{"formula": "gallium monophosphide", "case": "interstitial potassium atom (K_{i})", "xc": "r2SCAN", "remark": "this charge state isn't settled", "Bader charge on K for defect charge state q = -1 [e]": 0.63}